{"compound": "gas-phase dissociation Y(vinyl)Cl2 → Y(vinyl)Cl + Cl", "method": "CCSD(T)//ωB97X-D3(BJ)", "remark": "not checked against measurements", "ΔE_diss(0 K) [eV]": 5.36}
{"compound": "reaction Ru(EtCp)(dmpd)* → Ru(cyclo[C(CHCH3)CHCHCHCH])(dmpd)* + H* on Ru(0001) precovered with 7.5 NH per nm²", "system": "1.59 nm² cell, dmpd: 2,4-dimethylpentadienyl", "method": "harmonic transition-state theory on RPBE//rev-vdW-DF2", "remark": "any barrier to entering the layer is left out; may be too fast, as any rise to the separated fragments isn't counted", "log10 of the reactive sticking coefficient at 300 °C, neglecting site blocking by the layer": -23.9}
{"compound": "the gas-phase reaction Si(OCH3)3(CH2CH2CH3) + SiF(OH)(OSiH3)2 → Si(OCH3)2(CH2CH2CH3)(OSiF(OSiH3)2) + CH3OH", "system": "second reactant: a molecular model of a silanol beside a fluoride; surface modeled: silica", "method": "PW6B95-D3(BJ)//ωB97X-D3(BJ)", "remark": "not checked against measurements", "enthalpy of reaction at 298 K [kJ/mol]": -42.8}
{"compound": "gaseous WCl5(SMe)⁻", "system": "doublet, anion of: pentachloro(methanethiolato)tungsten", "method": "ωB97X-D3(BJ)", "W partial atomic charge (Hirshfeld) [e]": 0.41, "minimum Hirshfeld charge on a single Cl atom [e]": -0.31, "most positive chlorine Hirshfeld atomic charge [e]": -0.23, "Hirshfeld charge on the methanethiolato ligand [e]": -0.17, "Hirshfeld spin on W": 0.79, "lowest Hirshfeld spin population (N_α − N_β) on one Cl atom": 0.03}